Calculated properties

At the PET-OMat-S (machine-learned potential) level, V_As^0 in B2PAs [Cm, no. 8] (36-atom supercell under +1.2% (10-10) biaxial strain ({211} of the parent cubic lattice), pure-element chemical potentials) shows a formation energy of 5.14 eV.
At the DFT-HSE06 level, Al2GaMg2 [P2/m, no. 10] shows a computed band gap of 0.00 eV.
According to DFT-HSE06, Mo4Sc4B3C3 [P-1, no. 2] has a volume of 13.4 Å³ per atom.
According to DFT-HSE06, a (010)-cut slab of Ni3AsS (about 13 Å thick, orientation given in the ordered crystal's axes, with tellurium in place of the outermost sulfur) has a work function of 4.53 eV.
According to DFT-r2SCAN, the Sn2GeSi (110) surface [I-42d, no. 122] (d_slab = 8.6 Å, hydrogen termination) has an electron affinity of 3.45 eV.
According to DFT (LDA), the Hg5Se3Te2 (010) surface [Imm2, no. 44] (11.1-Å-thick slab) has a computed smallest direct gap of 0.268 eV.
According to DFT-r2SCAN, the Cu5Ni (10-10) surface [P-3m1, no. 164] (6.5-Å-thick slab) has a computed band gap of 0.00 eV.
According to DFT (LDA), Sb2AsSe2 [C2/m, no. 12] has a density of states within about 0.4 eV of the Fermi level of 0.101 states/eV per atom.
According to vdW-DF, B_N (4-fold site) in Hf4N5 [I4/m, no. 87] (1 out of 20) (remark: doubtful: it includes the strain energy of another functional's geometry) has a substitution energy of 4.15 eV.
At the DFT-HSE06 level, W15Li [R-3m, no. 166] (dopants far apart) shows a density of states within about 0.4 eV of the Fermi level of 0.358 states/eV per atom.
According to DFT-PBEsol, V_Mg^0 (site 1 of 3) in Mg7Sb [P-6m2, no. 187] (periodic cell with 48 atoms) (remark: doubtful) has a density of states within about 0.4 eV of the Fermi level of 0.436 states/eV per atom.
At the r2SCAN+rVV10 level, Mn_Ge (site 2 of 2) in alpha-germanium nitride (1 out of 12) shows a net spin moment of the cell of 3 μB and a largest spin moment on one atom of 2.493 μB.
At the WC level, Bi substituting for Mg in Mg2TiIn3S8 [R-3m] (1 in 4) shows a density of states within about 0.4 eV of the Fermi level of 0.308 states/eV per atom, a spin polarisation near the Fermi level of 50.77 %, a net spin moment of the cell of 2.403 μB and a largest spin moment on one atom of 0.891 μB.
According to TM, Pt2SnNbS8 [C2/m, no. 12] has a density of states within about 0.4 eV of the Fermi level of 0.210 states/eV per atom.
According to DFT-PBEsol, a (0001)-cut slab of CuAg3 (approx. thickness 9 Å, Zn instead of the outermost Ag) has a density of states within about 0.2 eV of the Fermi level of 0.382 states/eV per atom.
At the DFT-PBEsol level, Sc3S2 [R-3m] shows a volume of 18.9 Å³ per atom.
At the DFT-HSE06 level, MoNbW6Ta2 [Amm2, no. 38] shows a formation energy of -0.07 eV per atom.
At the DFT-HSE06 level, Vac_V^0 (site 3 of 3) in a sheet of V3WSe8 (periodic cell with 36 atoms) shows a density of states within about 0.4 eV of the Fermi level of 0.171 states/eV per atom, a spin polarisation near the Fermi level of -37.42 %, a net spin moment of the cell of 6 μB and a largest spin moment on one atom of 1.262 μB.
At the DFT-r2SCAN level, V_Cs^0 in SnZnKCs [Ama2, no. 40] (32-atom simulation cell, with respect to the elemental phases) shows a formation energy of 1.04 eV.
According to HSEsol, a neutral Pt vacancy in BaPtSn3 [I4mm] (25-atom cell) has a density of states within about 0.4 eV of the Fermi level of 0.318 states/eV per atom.
According to DFT-r2SCAN, a neutral Ti interstitial in KNaTiF6 [P312] (27-atom cell) has a net spin moment of the cell of 4 μB and a largest spin moment on one atom of 0.852 μB.
At the DFT-r2SCAN level, C_N (next to 1 Al and 3 Ga) in AlGa3N2P2 [P3m1, no. 156] (1 out of 8) shows a lattice constant a of 3.497 Å, a lattice constant c of 11.67 Å, a mean distance from the doped site to its 4 nearest neighbours of 2.016 Å and a change in volume per atom of -0.484 %.
At the r2SCAN+SOC level, V_Mg^0 in CuAg2Mg [I-4m2, no. 119] (36-atom simulation cell, with respect to the elemental phases) (remark: doubtful: it includes the strain energy of another functional's geometry) shows a formation energy of 1.55 eV.
At the DFT (LDA) level, the Ga4NAs2Sb (100) surface [I-42m, no. 121] (13.8-Å-thick slab) (remark: doubtful: it includes the strain energy of another functional's geometry) shows a surface energy of 1.10 J/m².